Task: estimate the HSE06 on r²SCAN geometries result for Si3Ge (space group P-4m2) in which V replaces 2.08% of the Si atoms (7.5×10²⁰ cm⁻³) (ordered alloy host, neutral dopants in a periodic supercell, site with 2 Si and 2 Ge neighbors, lattice fixed at undoped r2SCAN values, C2v site, without spin-orbit coupling) (remark: not checked against measurements; another form is close in energy, and other methods may prefer it).
Answer: calculated mean energy of the in-gap dopant band (majority spin, VBM = 0) 1.08 eV, calculated E_min − E_VBM for the majority-spin impurity band in the gap 0.91 eV, calculated E_top − E_VBM of the majority-spin in-gap impurity band 1.19 eV, occupancy of the majority-spin in-gap impurity band 0.0 %, degree of localisation on V of the majority-spin impurity band in the gap 77 % and projection of the spin-up (majority) in-gap impurity band onto the atoms adjacent to V 4 %

Q: What does DFT (r2SCAN) give for ZnTe:In (F-43m, N_In = 5.6×10²⁰ cm⁻³, 3.12% of Zn sites) (ordered doping with neutral centers, lattice parameters constrained to undoped r2SCAN+rVV10 values, excluding spin-orbit coupling) (remark: not checked against measurements; its carriers are neither clearly free nor bound)?
A: The calculated mean energy of the in-gap dopant band (majority spin, VBM = 0) is 1.77 eV, the calculated E_min − E_VBM for the majority-spin impurity band in the gap is 1.44 eV, the calculated E_top − E_VBM of the majority-spin in-gap impurity band is 1.86 eV, the occupancy of the majority-spin in-gap impurity band is 96 %, the degree of localisation on In of the majority-spin impurity band in the gap is 35 % and the projection of the spin-up (majority) in-gap impurity band onto the atoms adjacent to In is 47 %.

Q: What does TASK on r²SCAN geometries give for Pb-substituted β-Ga2O3 (C2/m, Pb on Ga sites, Pb/(Pb+Ga) = 4.17 at.%, 1.6×10²¹ cm⁻³) (r2SCAN cell dimensions of the dopant-free crystal, periodic neutral dopants on 6-coordinate sites with O ligands, local point group m, spin-orbit effects excluded) (remark: not checked against measurements; another form is close in energy, and other methods may prefer it)?
A: The calculated mean energy of the in-gap dopant band (majority spin, VBM = 0) is 2.51 eV, the calculated E_min − E_VBM for the majority-spin impurity band in the gap is 2.26 eV, the calculated E_top − E_VBM of the majority-spin in-gap impurity band is 2.58 eV, the occupancy of the majority-spin in-gap impurity band is 100 %, the degree of localisation on Pb of the majority-spin impurity band in the gap is 39 % and the projection of the spin-up (majority) in-gap impurity band onto the atoms adjacent to Pb is 50 %.

Q: What does DFT (r2SCAN) give for AlP (F-43m) with O on 3.12% of the P sites (7.6×10²⁰ cm⁻³) (periodic array of neutral dopants, at the undoped r2SCAN lattice, site symmetry 3m, no spin-orbit coupling) (remark: not checked against measurements)?
A: The calculated mean energy of the in-gap dopant band (majority spin, VBM = 0) is 1.34 eV, the calculated E_min − E_VBM for the majority-spin impurity band in the gap is 1.13 eV, the calculated E_top − E_VBM of the majority-spin in-gap impurity band is 1.41 eV, the occupancy of the majority-spin in-gap impurity band is 100 %, the degree of localisation on O of the majority-spin impurity band in the gap is 13 % and the projection of the spin-up (majority) in-gap impurity band onto the atoms adjacent to O is 35 %.